* (100)-oriented BaPd2Ag4 surface (I4/mmm, tetragonal), t_film = 10.5 Å: HSE (remark: doubtful: it includes the strain energy of another functional's geometry) surface energy 0.6 J m⁻²
* Sr2H2BrI (P4mm, tetragonal), Te_{I}, 1 out of 8: GGA-PBEsol net spin magnetisation per cell 1 μB, largest single-site spin moment (m_max) 0.460 μB
* CoPtNi2 (I-4m2), (100) surface, 7.2 Å film: GGA-PBEsol electron work function 5.1 eV
* ordered SnTe0.25Se0.75 (Pm-3m, cubic): DFT-LDA (remark: doubtful: the cell and its end members may not have kept one structure) mixing energy relative to SnTe and SnSe in the Fm-3m structure 23.68 meV per atom
* Nb5Si3 (Fmmm, orthorhombic), Sc_{Nb} (4-fold site), 1 out of 20: GGA-PBEsol lattice parameter a 9.274 Å, cell length b 9.276 Å, unit-cell parameter c 11.82 Å, average distance from the dopant site to its 4 nearest neighbors 2.573 Å, relative variation of the volume per atom 0.411 %
* (010)-oriented Cd2ZnSeTe2 surface (Cmc21, orthorhombic), t_film = 7.6 Å: sX-LDA EA 4.0 eV
* (100)-oriented TiNb7 surface (I4/mmm, tetragonal), t_film = 6.9 Å: GGA-PBEsol surface energy 2.3 J m⁻²
* SrMg4Zn (Pmma, orthorhombic), neutral Zn_{Mg} (next to 2 Zn), 24-atom supercell, elemental reference states: GGA-PBEsol ΔEf 0.0 eV